Crystal & Space group & Method & Remark & net magnetization [Bohr magnetons per atom] \\
\hline
Rb$_{2}$SbBr$_{5}$ & Pnma & r2SCAN+rVV10 & - & 0.00 \\
Ta$_{8}$Ga$_{7}$MnF$_{48}$ & P1 & PBE0 & the magnetic order is undecided & 0.09 \\
SrNaP & P-62m & DFT (r2SCAN) & - & 0.00 \\
Nb2Fe3Ga & P63/mmc & DFT (r2SCAN) & - & 0.00 \\
MoSn$_{8}$Ba$_{15}$Te$_{24}$ & P1 & DFT (PBEsol) & - & 0.06 \\
NbBiO$_{4}$ & Cmc2$_{1}$ & hybrid DFT (HSE06) & - & 0.00 \\
rock-salt LaS & - & DFT (PBEsol) & - & 0.00 \\
Ag$_{4}$Cu$_{3}$ & R-3m & DFT (r2SCAN) & - & 0.00 \\
Bi$_{2}$Sn$_{5}$In$_{2}$ & C2/m & r2SCAN+rVV10 & - & 0.00 \\
Cu2CdSiSeS3 & Cm & hybrid DFT (HSE06) & - & 0.00 \\
ZrCuNaS$_{3}$ & Cmcm & hybrid DFT (HSE06) & - & 0.00 \\
Nb$_{7}$TaLi$_{8}$O$_{24}$ & R3 & hybrid DFT (HSE06) & - & 0.00 \\
CaGe$_{2}$B$_{2}$O$_{8}$ & P-1 & r2SCAN+rVV10 & - & 0.00 \\
Mn$_{4}$RbO$_{8}$ & C2/m & DFT (r2SCAN) & - & 0.00 \\
Cu$_{15}$FeLa$_{16}$Sb$_{32}$ & I-42m & r2SCAN+rVV10 & - & 0.00 \\
Ca5Al5Bi & P-6m2 & DFT (r2SCAN) & - & 0.00 \\
AlZr$_{6}$As$_{2}$ & P-62m & DFT (r2SCAN) & - & 0.00 \\
TaTi$_{4}$C$_{4}$ & C2/m & DFT (r2SCAN) & - & 0.00 \\
O'3-NaNiO2 & C2/m & r2SCAN+U & - & 0.00 \\
IrSnS & P2$_{1}$/c & DFT (r2SCAN) & - & 0.00 \\
Al$_{2}$InN$_{3}$ & P6$_{3}$mc & r2SCAN+rVV10 & - & 0.00 \\
Ta$_{4}$PdCo$_{2}$Se$_{12}$ & C2/m & r2SCAN+rVV10 & - & 0.00 \\
V & Im-3m & DFT (PBEsol) & - & 0.00 \\
W$_{7}$TiZn$_{16}$O$_{32}$ & C2 & r2SCAN+U & - & 0.00 \\
GaBi$_{7}$Ge$_{8}$Te$_{20}$ & P3m1 & DFT (LDA) & - & 0.00 \\
Pt$_{2}$RhBa$_{6}$ & Pnnm & DFT (r2SCAN) & - & 0.00 \\
Hf$_{5}$Ga$_{2}$N$_{3}$ & R-3m & DFT (r2SCAN) & - & 0.00 \\
Ni$_{2}$MgSi$_{2}$ & Cmcm & DFT (r2SCAN) & - & 0.00 \\
Ca3Hg2 & P4/mbm & r2SCAN+rVV10 & - & 0.00 \\
rock-salt AgF & Fm-3m & r2SCAN+rVV10 & - & 0.00 \\
Ru$_{3}$Nb$_{2}$Mg & P4/mmm & DFT (r2SCAN) & - & 0.00 \\
Mn3Al5 & I4/mmm & DFT (r2SCAN) & - & 0.35 \\